[r2SCAN] K₄Mo₂O₆S₂·3H₂O in C2/c, #15: effective mass of holes in the a direction = 12 m0, mh* along b = 15 m0
[r2SCAN] Ag₃LiF₄ in Pmn2₁, #31: effective mass of holes in the a direction = 10 m0, mh* along b = 11 m0, hole effective mass along the c axis = 36 m0
[r2SCAN] CsSbPoO6 in Imma: effective mass of holes in the a direction = 1.8 m0, hole effective mass along the c axis = 3.5 m0, mh* along b = 6.1 m0
[r2SCAN+rVV10] CaHCl₂ in C2/m, #12: valence-band hole effective mass at an angle of 8° to the reciprocal axis a* = 1.9 m0, mh* along b = 5.1 m0, hole eff. mass (8° from c) = 6.6 m0
[r2SCAN+rVV10] C13H11BF2N2O in P-1: m*h (5° off [1−11]) = 2.5 m0, m*h (17° off [110]) = 14 m0
[r2SCAN+U] Mn₂CuLiO₆ in Cm, #8: mh* along b = 3.3 m0, hole eff. mass (3° from c) = 4.2 m0, valence-band hole effective mass at an angle of 3° to the reciprocal axis a* = 25 m0
[r2SCAN+U] MnGeB₂O₆ in R-3, #148: hole effective mass in the ab plane = 6.0 m0, hole effective mass along the c axis = 8.9 m0
[r2SCAN+U] Ni₂BiSbO₆ in R3, #146: hole effective mass in the ab plane = 4.7 m0, hole effective mass along the c axis = 3.5 m0
[r2SCAN] NbUKO₆ in Pnma, #62: hole effective mass along the c axis = 3.9 m0, mh* along b = 3.9 m0, effective mass of holes in the a direction = 6.0 m0
[r2SCAN] GaCuSeS in Cc, #9: valence-band hole effective mass at an angle of 14° to the reciprocal axis a* = 0.32 m0, mh* along b = 1.0 m0, hole eff. mass (14° from c) = 1.8 m0
[r2SCAN+U] Al₂Mn₂Ca₄O₁₁ in Fmmm, #69: mh* along b = 0.97 m0, effective mass of holes in the a direction = 0.99 m0
[r2SCAN] paraelectric tin thiohypodiphosphate: hole effective mass at 18° from the normal to the ab plane = 0.52 m0, mh* along b = 0.92 m0, m* of holes at 18° from the a-axis = 3.2 m0
[r2SCAN] HgMgP₂O₇ in P-1, #2: effective mass of holes at 10° to the ac-plane normal = 1.9 m0, m* of holes at 7° from the a-axis = 3.5 m0
[r2SCAN] silicon pyrophosphate (SiP₂O₇) in P-1, #2: m* of holes at 4° from the a-axis = 2.5 m0, m*h (18° off [111]) = 13 m0, m*h (7° off [01−1]) = 43 m0
[r2SCAN] PdK₂O₂ in Immm, #71: effective mass of holes in the a direction = 1.0 m0, mh* along b = 3.8 m0
[r2SCAN+rVV10] AlBiBaS₄ in P2₁/m, #11: mh* along b = 0.52 m0, hole effective mass at 19° from the normal to the ab plane = 2.8 m0, m* of holes at 19° from the a-axis = 8.2 m0
[r2SCAN] ordered Cd₀.₂Zn₀.₈O in I-4m2, #119: hole effective mass in the ab plane = 1.9 m0, hole effective mass along the c axis = 2.0 m0
[r2SCAN+rVV10] ThRa₂S₄ in Pbam, #55: mh* along b = 1.9 m0, hole effective mass along the c axis = 2.7 m0, effective mass of holes in the a direction = 3.6 m0
[r2SCAN] NaLiRhF5 in C2/c: hole effective mass along the c axis = 1.8 m0
[r2SCAN+rVV10] DyCo(CN)₆·4H₂O in Cmcm, #63: hole effective mass along the c axis = 2.9 m0, effective mass of holes in the a direction = 3.0 m0, mh* along b = 24 m0
[r2SCAN+U] Rb2NiPt2O6 in C2/m: m* of holes at 4° from the a-axis = 3.8 m0, mh* along b = 4.7 m0, hole effective mass at 4° from the normal to the ab plane = 16 m0
[r2SCAN+rVV10] InYTeSe in R3m, #160: hole effective mass in the ab plane = 0.35 m0, hole effective mass along the c axis = 0.15 m0
[r2SCAN] Sr₃LiAs₂H in Pnma, #62: mh* along b = 0.29 m0, effective mass of holes in the a direction = 11 m0, hole effective mass along the c axis = 13 m0
[r2SCAN] BiAg₃S₃ in R3c, #161: hole effective mass in the ab plane = 0.43 m0, hole effective mass along the c axis = 0.85 m0